{"compound": "PrAsO4", "space_group": "I41/a", "system": "(001) surface", "method": "r2SCAN", "surface energy σ [J/m2]": 0.87}
{"compound": "(1 0 1)-oriented tetragonal ordered Mg0.5Zn0.5SnAs2 surface", "space_group": "I-4, No. 82", "method": "r²SCAN+rVV10", "surface energy σ [J/m2]": 0.77}
{"compound": "(1 0 1)-oriented tetragonal ordered Ge0.5Si0.5Se2 surface", "space_group": "I-4, No. 82", "method": "r2SCAN", "surface energy σ [J/m2]": 0.51}
{"compound": "Nd2Co13Ru4", "space_group": "R3m", "system": "(11-23) surface", "method": "r2SCAN", "surface energy σ [J/m2]": 2.02}
{"compound": "(5 1 0)-oriented monoclinic Zr5N2 surface", "space_group": "C2/c, No. 15", "method": "r2SCAN", "surface energy σ [J/m2]": 1.86}
{"compound": "(0001)-oriented rhombohedral ordered Mg1.5Cd1.5Rh surface", "space_group": "R3m, No. 160", "method": "r2SCAN", "surface energy σ [J/m2]": 0.97}
{"compound": "(3 1 1)-oriented C54 TiSi2 surface", "space_group": "Fddd, No. 70", "method": "r2SCAN", "surface energy σ [J/m2]": 1.82}
{"compound": "Sr2CaWO6", "space_group": "P21/c", "system": "(11-3) surface", "method": "r2SCAN", "surface energy σ [J/m2]": 1.17}
{"compound": "Sb4Te3", "space_group": "R-3m", "system": "(0001) surface", "method": "r²SCAN+D4", "surface energy σ [J/m2]": 0.17}
{"compound": "(1 0 3)-oriented orthorhombic WGe2 surface", "space_group": "Pnma, No. 62", "method": "r2SCAN", "surface energy σ [J/m2]": 1.75}
{"compound": "(10-14)-oriented rhombohedral NiGe(BO3)2 surface", "space_group": "R-3, No. 148", "method": "r²SCAN+U+rVV10", "surface energy σ [J/m2]": 1.20}
{"compound": "(1 1 2)-oriented tetragonal BaTaO2N surface", "space_group": "P4/mmm, No. 123", "method": "r²SCAN+rVV10", "surface energy σ [J/m2]": 1.53}
{"compound": "(1 1 4)-oriented tetragonal Mn2Fe3Ge surface", "space_group": "I41/amd, No. 141", "method": "r2SCAN", "surface energy σ [J/m2]": 1.84}
{"compound": "(1 3 2)-oriented orthorhombic Mg2ZrIr3 surface", "space_group": "Cmmm, No. 65", "method": "r2SCAN", "surface energy σ [J/m2]": 2.12}
{"compound": "(0 0 1)-oriented triclinic RuNb8Mo3O32 surface", "space_group": "P1, No. 1", "method": "r2SCAN", "surface energy σ [J/m2]": 0.79}
{"compound": "(0 0 1)-oriented tetragonal Hg3BeSe4 surface", "space_group": "I-42m, No. 121", "method": "r2SCAN", "surface energy σ [J/m2]": 0.21}
{"compound": "(1 1 1)-oriented orthorhombic UPt surface", "space_group": "Cmcm, No. 63", "method": "r2SCAN", "surface energy σ [J/m2]": 1.17}
{"compound": "(0 1 1)-oriented orthorhombic GdTa3O9 surface", "space_group": "Pnma, No. 62", "method": "r2SCAN", "surface energy σ [J/m2]": 1.34}
{"compound": "Ag16Zn8TiSi7Se32", "space_group": "I-4", "system": "(103) surface", "method": "r2SCAN", "surface energy σ [J/m2]": 0.42}
{"compound": "(1 0 0)-oriented orthorhombic Sn7SbO16 surface", "space_group": "Immm, No. 71", "method": "r2SCAN", "surface energy σ [J/m2]": 0.99}
{"compound": "(3 1 1)-oriented cubic CaMo2O4 surface", "space_group": "Fd-3m, No. 227", "method": "r²SCAN+U", "remark": "may be polar", "surface energy σ [J/m2]": 1.52}
{"compound": "(1 3 0)-oriented orthorhombic Hf3PN surface", "space_group": "Cmcm, No. 63", "method": "r2SCAN", "surface energy σ [J/m2]": 1.61}
{"compound": "(0 2 1)-oriented monoclinic Zn16Se15Br surface", "space_group": "Cm, No. 8", "method": "PBEsol", "surface energy σ [J/m2]": 0.32}
{"compound": "(1 1 0)-oriented pyrochlore Lu2V2O7 surface", "method": "r2SCAN", "surface energy σ [J/m2]": 1.14}
{"compound": "(11-23)-oriented rhombohedral PdAg6 surface", "space_group": "R-3m, No. 166", "method": "r2SCAN", "surface energy σ [J/m2]": 1.09}
{"compound": "(1 0 1)-oriented tetragonal Ti2NbZn surface", "space_group": "I4/mmm, No. 139", "method": "r2SCAN", "surface energy σ [J/m2]": 2.06}
{"compound": "PbTi2O6", "space_group": "Pbcn", "system": "(021) surface", "method": "r2SCAN", "surface energy σ [J/m2]": 1.09}
{"compound": "(0 0 1)-oriented monoclinic Bi7Ge8NbTe20 surface", "space_group": "Cm, No. 8", "method": "r²SCAN+rVV10", "surface energy σ [J/m2]": 0.16}
{"compound": "(0 1 0)-oriented triclinic Mg8Hg3RhS12 surface", "space_group": "P1, No. 1", "method": "r2SCAN", "surface energy σ [J/m2]": 0.66}
{"compound": "(1 1 0)-oriented cubic Th3TlC surface", "space_group": "Pm-3m, No. 221", "method": "r²SCAN+rVV10", "surface energy σ [J/m2]": 1.47}
{"compound": "BiV47N24", "space_group": "Cm", "system": "(110) surface", "method": "r2SCAN", "surface energy σ [J/m2]": 2.43}
{"compound": "(2 0 -1)-oriented monoclinic Ba2Ca2Bi3 surface", "space_group": "C2/m, No. 12", "method": "r²SCAN+rVV10", "surface energy σ [J/m2]": 0.59}